Calculated properties

With GGA-PBEsol, we obtain for Fe$_3$CoPtNi (010) in Amm2, #38 (7.4 Å film) (remark: doubtful: it includes the strain energy of another functional's geometry) an E$_{surf}$ of 2.61 J m-2. Calculations on the (11-20) surface of CaCd2As2 in P-3m1 (6.6 Å film) with WC (remark: doubtful: it includes the strain energy of another functional's geometry) yield an E$_{surf}$ of 0.83 J m-2.